Calculated properties

the gas-phase dissociative ionization e⁻ + RuCpCl(CO) → RuCp(CO)⁺ + Cl + 2 e⁻ was studied in B2GP-PLYP-D3(BJ)//ωB97X-D3(BJ) (remark: not checked against measurements), where its thermodynamic threshold energy at 0 K equals 10.53 eV.
neutral loss of CO on electron ionization of gaseous InCl3(CO) (products: InCl3⁺ + CO + 2 e⁻) was studied in PBE0-D3(BJ)//ωB97X-D3(BJ) (remark: not checked against measurements), where its thermodynamic threshold energy at 0 K equals 11.18 eV.
Within PBE0-D3(BJ)//ωB97X-D3(BJ), the gas-phase dissociative electron attachment e⁻ + tBu-dad → (CH3)2CNCHCHNC(CH3)3⁻ + CH3 (parent molecule: 1,4-di-tert-butyl-1,4-diazabutadiene) (remark: not checked against measurements) is found to have a thermodynamic threshold energy at 0 K of 1.46 eV.
the gas-phase ion-pair formation e⁻ + GeH2(iPr) → GeH2⁻ + iPr⁺ + e⁻ was studied in ωB97M-V//ωB97X-D3(BJ) (remark: not checked against measurements), where its thermodynamic threshold energy at 0 K equals 8.02 eV.
the gas-phase dissociative electron attachment e⁻ + SiH2(OMe2) → SiH(OMe2)⁻ (as loosely held pieces) + H was studied in ωB97M-V//ωB97X-D3(BJ) (remark: not checked against measurements), where its thermodynamic threshold energy at 0 K equals 2.79 eV.
the gas-phase ion-pair formation e⁻ + Hf(NMe2)2 → Hf(NMe2)⁺ + NMe2⁻ + e⁻ was studied in ωB97M-V//ωB97X-D3(BJ) (remark: not checked against measurements), where its thermodynamic threshold energy at 0 K equals 9.32 eV.
Within B2GP-PLYP-D3(BJ)//ωB97X-D3(BJ), the gas-phase ion-pair formation e⁻ + PMe2(NHtBu) → PMe2⁻ + NHtBu⁺ (rearranged) + e⁻ (remark: not checked against measurements) is found to have a thermodynamic threshold energy at 0 K of 7.60 eV.
Within r2SCAN-D4//ωB97X-D3(BJ), the gas-phase dissociative electron attachment e⁻ + SbH2(OiPr) → SbH2⁻ + OiPr (remark: not checked against measurements) is found to have a thermodynamic threshold energy at 0 K of 1.29 eV.